Computed values

crystal	system	functional	remark	log10 of the rate of crossing the barrier in s⁻¹ (from the gas at 1 Torr, per free site, 400 °C)	log10 of the rate of crossing the barrier in s⁻¹ (from the gas at 1 Torr, per free site, 600 °C)	log10 of the rate of crossing the barrier in s⁻¹ (from the gas at 1 Torr, per free site, 800 °C)	log10 of the rate of crossing the barrier in s⁻¹ (from the gas at 1 Torr, per free site, 1000 °C)	log10 of the rate constant of crossing the barrier in s⁻¹ (from the adsorbed state, 400 °C)	log10 of the rate constant of crossing the barrier in s⁻¹ (from the adsorbed state, 600 °C)
2×1-reconstructed Si(001) with rebonded SB steps, otherwise H-terminated	reaction SiH3CH3(g) → SiH3* + CH3* (dissociative adsorption) at the two atoms of the upper terrace's last dimer (bare Si and bare Si), in-plane supercell area 4.73 nm²	transition-state theory on HSE06-D3(BJ)//r2SCAN+rVV10	r2SCAN+rVV10 missed its lab check on barriers; a bare dimer is flat rather than buckled in some state	-4.7	-3.2	-2.2	-1.5	3.2	5.2